Calculated properties

## amorphous In-Ga-Zn-O (In:Ga:Zn = 4:2:3), Ga atom (bonded to 4 O at 1.79 to 1.88 Å), defect-free, quenched sample 2
HSE06 on r2SCAN geometries results
remark: such values missed their lab check; a learned potential made the glass
⁷¹Ga QCC (C_Q): -19.8 MHz

## low-density amorphous InGaZnO₄ (5.53 g/cm³), Ga atom (bonded to 4 O; 3.75 Å from the defect) at an O vacancy (charge +2; the missing O was bonded to 1 Ga and 2 Zn; nearest metals Zn at 2.3 Å, Ga at 2.3 Å, Ga at 3.0 Å, Zn at 3.2 Å and Ga at 3.8 Å)
LAK on r2SCAN geometries results
remark: such values missed their lab check; a learned potential made the glass; includes a lasting rearrangement of the glass
⁷¹Ga QCC (C_Q): -12.7 MHz

## amorphous indium-gallium oxide (1:1 In:Ga), Ga atom (bonded to 4 O; 3.80 Å from the defect) at interstitial H (charge -1; as a hydroxyl; nearest metals In at 2.6 Å, In at 2.7 Å, Ga at 2.8 Å, In at 2.8 Å and In at 3.0 Å)
LAK on r2SCAN geometries results
remark: such values missed their lab check; a learned potential made the glass; the structure isn't a minimum in HSE06; metals trap two of the electrons, and in HSE06 such forms are almost never as stable as charge +1; includes a lasting rearrangement of the glass
⁷¹Ga QCC (C_Q): -10.5 MHz

## amorphous indium-gallium oxide (3:1 In:Ga), Ga atom (bonded to 4 O; to 5 O without the defect; 3.23 Å from the defect) at an O vacancy (charge +2; the missing O was bonded to 4 In; nearest metals In at 2.0 Å, In at 2.2 Å, In at 2.3 Å, In at 3.0 Å and Ga at 3.2 Å)
LAK on r2SCAN geometries results
remark: such values missed their lab check; a learned potential made the glass
⁷¹Ga QCC (C_Q): -14.3 MHz

## amorphous In-Ga-Zn-O (In:Ga:Zn = 1:3:2), Ga atom (bonded to 4 O; 1.90 Å from the defect) at an O vacancy (charge +2; the missing O was bonded to 3 Ga; nearest metals Ga at 1.9 Å, Ga at 1.9 Å, Ga at 2.4 Å, Zn at 2.7 Å and Zn at 3.1 Å)
HSE06 on r2SCAN geometries results
remark: such values missed their lab check; a learned potential made the glass
⁷¹Ga QCC (C_Q): 27.1 MHz

## amorphous indium-gallium oxide (1:2 In:Ga), Ga atom (bonded to 4 O; to 5 O without the defect; 2.82 Å from the defect) at interstitial H (charge -1; as H on metal; nearest metals Ga at 1.5 Å, Ga at 2.2 Å, Ga at 2.8 Å, Ga at 3.1 Å and Ga at 3.7 Å)
HSE06 on r2SCAN geometries results
remark: such values missed their lab check; a learned potential made the glass; usually not the lowest form at this charge; includes a lasting rearrangement of the glass; the sign means little, as η is near 1
⁷¹Ga QCC (C_Q): 27.8 MHz

## a-Ga₂O₃, Ga atom (bonded to 4 O; 3.42 Å from the defect) at an O vacancy holding two H (charge +2; as one H on metal and a hydroxyl; the missing O was bonded to 3 Ga; nearest metals Ga at 1.8 Å, Ga at 1.8 Å, Ga at 2.6 Å, Ga at 3.1 Å and Ga at 3.5 Å)
r²SCAN results
remark: such values missed their lab check; a learned potential made the glass
⁷¹Ga QCC (C_Q): -21.7 MHz
electric-field-gradient (EFG) asymmetry η: 0.82

## amorphous In-Ga-Zn-O (In:Ga:Zn = 2:1:2), Ga atom (bonded to 4 O; to 5 O without the defect; 2.18 Å from the defect) at an O vacancy holding two H (charge +2; as one H on metal and a hydroxyl; the missing O was bonded to 1 In, 1 Ga and 2 Zn; nearest metals Zn at 1.8 Å, Zn at 2.0 Å, Ga at 2.2 Å, In at 2.9 Å and Zn at 3.3 Å)
r²SCAN results
remark: such values missed their lab check; a learned potential made the glass
⁷¹Ga QCC (C_Q): 45.2 MHz
electric-field-gradient (EFG) asymmetry η: 0.18

## amorphous In-Ga-Zn-O (In:Ga:Zn = 3:1:2), Ga atom (bonded to 5 O; to 4 O without the defect; 2.94 Å from the defect) at interstitial H (charge +1; as a hydroxyl; nearest metals In at 2.6 Å, In at 2.6 Å, In at 2.7 Å, Ga at 2.8 Å and Ga at 2.9 Å)
r²SCAN results
remark: such values missed their lab check; a learned potential made the glass
⁷¹Ga QCC (C_Q): -6.1 MHz
electric-field-gradient (EFG) asymmetry η: 0.83

## amorphous In-Ga-Zn-O (In:Ga:Zn = 2:1:1), Ga atom (bonded to 4 O; 2.71 Å from the defect) at interstitial H (charge -1; as H on metal; nearest metals Zn at 1.7 Å, In at 2.0 Å, Ga at 2.7 Å, In at 3.2 Å and In at 3.3 Å)
r²SCAN results
remark: such values missed their lab check; a learned potential made the glass; usually not the lowest form at this charge
⁷¹Ga QCC (C_Q): -22.7 MHz
electric-field-gradient (EFG) asymmetry η: 0.31

## amorphous In-Ga-Zn-O (In:Ga:Zn = 2:2:1), Ga atom (bonded to 5 O; to 6 O without the defect; 2.45 Å from the defect) at interstitial H (charge +1; as a hydroxyl; nearest metals Ga at 2.5 Å, Ga at 2.5 Å, In at 2.6 Å, Ga at 2.7 Å and In at 3.1 Å)
HSE06 on r2SCAN geometries results
remark: such values missed their lab check; a learned potential made the glass
⁷¹Ga QCC (C_Q): -28.3 MHz

## amorphous In-Ga-Zn oxide (In:Ga:Zn = 2:3:1), Ga atom (bonded to 5 O at 1.86 to 2.13 Å), defect-free, quenched sample 1
r2SCAN with semicore states results
remark: such values missed their lab check; a learned potential made the glass
⁷¹Ga QCC (C_Q): -23.2 MHz

## amorphous gallium-zinc oxide (2:1 Ga:Zn), Ga atom (with a share of the trapped electrons; neighbours O at 1.81, 1.93 and 1.99 Å; nearest metal Ga at 2.59 Å; 1.4 Å from the defect) at an O vacancy (charge 0; the missing O was bonded to 2 Ga and 2 Zn; nearest metals Ga at 1.4 Å, Ga at 1.6 Å, Zn at 2.1 Å, Zn at 2.6 Å and Ga at 3.4 Å)
r²SCAN results
remark: such values missed their lab check; a learned potential made the glass
⁷¹Ga QCC (C_Q): -24.0 MHz
electric-field-gradient (EFG) asymmetry η: 0.56

## amorphous indium-gallium oxide (1:5 In:Ga), Ga atom (bonded to 4 O; 3.39 Å from the defect) at interstitial H (charge -1; as H on metal; nearest metals Ga at 1.5 Å, Ga at 2.8 Å, Ga at 3.1 Å, Ga at 3.3 Å and In at 3.4 Å)
r²SCAN results
remark: such values missed their lab check; a learned potential made the glass; usually not the lowest form at this charge
⁷¹Ga QCC (C_Q): 4.5 MHz
electric-field-gradient (EFG) asymmetry η: 0.88

## amorphous In-Ga-Zn-O (In:Ga:Zn = 5:1:3), Ga atom (bonded to 5 O; to 4 O without the defect; 3.36 Å from the defect) at an O vacancy holding one H (charge -1; as H on metal; the missing O was bonded to 2 In, 1 Ga and 1 Zn; nearest metals In at 1.8 Å, In at 1.9 Å, In at 2.7 Å, In at 3.3 Å and Ga at 3.6 Å)
LAK on r2SCAN geometries results
remark: such values missed their lab check; a learned potential made the glass; it may ionize in a larger cell; metals trap two of the electrons, and in HSE06 such forms are almost never as stable as charge +1
⁷¹Ga QCC (C_Q): 11.1 MHz